MgHfAu2Si2 in No. 187
functional: MACE-MPA-0 (machine-learned potential)
formation energy: -0.47 eV/atom

Zn5InGe in No. 123
functional: r2SCAN meta-GGA
theoretical bandgap: 0.00 eV

Ba2InSi3 in No. 8
functional: PET-OMat-S (machine-learned potential)
wavenumber of the lowest-lying optical phonon at the Brillouin zone centre (negative if imaginary): 55.78 cm-1

LaSe2 in No. 71
functional: DFT (PBEsol)
remark: doubtful
εs: 15.8